Calculated properties

With HLE17, we obtain for a neutral Ca vacancy (next to 7 Cu) in Ca4Cu3Al (Pmm2) (32-atom cell) an electronic density of states near the Fermi level (within about 0.4 eV) of 0.689 states/eV per atom.